Calculated properties

r2SCAN meta-GGA gives orthorhombic Sc3ZrN4 (Cmmm) an electron-phonon coupling constant λ of 0.284 and an electrons' mean free path at 300 K of 15.90 nm. DFT (PBEsol) gives kesterite Ag2ZnSiS4 a bulk modulus of 74 GPa. SCAN gives monoclinic Cs4Ca2Te3S (Cm) (shear strain of +1.5% between the [001] and [010] directions) a computed smallest direct gap of 2.913 eV. HSE06 hybrid DFT predicts that hexagonal ZrMoCN (P-6) has a density of states within about 0.4 eV of the Fermi level of 0.363 states/eV per atom. DFT-LDA gives Y4Te3S4 (C2/m) a bulk modulus of 62 GPa. HSE12s predicts that tetragonal NiPdZn2As2 (P-4m2) has a volume of 16 Å³/atom. HISS predicts that monoclinic ordered Zn0.5Cd0.5P2 (Pc) (shear strain of +1.5% between the [010] and [001] directions) has a computed smallest direct gap of 2.765 eV. r2SCAN meta-GGA predicts that K2GeBr4 (C2/m) (-1% biaxial strain in the (001) plane) has an energy relative to the unstrained cell of 0.645 meV/atom and a mean in-plane stress, positive in tension of -0.328 GPa. DFT-LDA predicts that kesterite-type copper zinc tin selenide (shear strain of +4.5% between the [110] and [001] directions) has an energy relative to the unstrained cell of 5.478 meV/atom and a shear stress of 1.772 GPa. HSE12 predicts that L12 FeCu3 (remark: not the ground state) has a volume of 13 Å³/atom. MACE-MPA-0 (machine-learned potential) gives InGa4P2Sb3 (I-4m2) a volume of 27 Å³/atom. DFT (PBEsol) predicts that Mg3PBr3 (Pm) has a computed band gap of 1.9 eV. r2SCAN+rVV10 predicts that SnVSe2Te2 (P3m1) has a density of 6.187 g/cm³, a mean distance to the nearest neighbour of 2.726 Å, a lattice constant a of 3.583 Å, a lattice constant c of 14.07 Å and a mean distance from the Sn site to its 6 nearest neighbours of 2.950 Å. SevenNet-0 (machine-learned potential) gives half-Heusler TiIrAs (F-43m) (at 2 GPa) (remark: without LO-TO splitting) a top optical phonon of 229 cm-1. r2SCAN+D3(BJ) predicts that monoclinic Mg8SeSTe6 (Pm) has a computed smallest direct gap of 3.144 eV. DFT (PBEsol) gives tetragonal ZnGa2SiN4 (I-42m) (lattice fixed to that of ZnGa2GeN4) a static permittivity of 11. DFT (PBEsol) predicts that LuWO4 (P2/c) has a density of states within about 0.4 eV of the Fermi level of 0.428 states/eV per atom. r2SCAN meta-GGA predicts that cubic LiTl2AlF6 (Fm-3m) (remark: without LO-TO splitting) has a top optical phonon of 532 cm-1. MGGAC predicts that orthorhombic NbNi5 (Cmmm) has a density of states within about 0.2 eV of the Fermi level of 0.822 states/eV per atom. DFT (PBEsol) predicts that Gd3RbTl2S6 (C2/m) has a volume of 26 Å³/atom. DFT (PBEsol) gives cubic ordered RbCl0.25Br0.75 (Pm-3m) (uniaxial strain ∥ [110]: +2.4%) a lowest optical phonon at the zone centre (negative if imaginary) of 30.80 cm⁻¹. mBEEF predicts that baddeleyite-type titania (P21/c) (shear strain of +3% between the [100] and [010] directions) has an energy relative to the unstrained cell of 3.030 meV/atom and a shear stress of 3.374 GPa. rev-vdW-DF2 predicts that tetragonal LaNiAs (I41md) has a density of states within about 0.2 eV of the Fermi level of 0.558 states/eV per atom. PET-OMAD-S (machine-learned potential) gives hexagonal Ti2Pd2InGa (P-6m2) a shear modulus (Hill average) of 46.21 GPa, a Young's modulus (Hill average) of 124.8 GPa, an elastic constant C11 of 241.0 GPa, an elastic constant C12 of 129.9 GPa, an elastic constant C13 of 73.45 GPa and an elastic constant C33 of 226.7 GPa.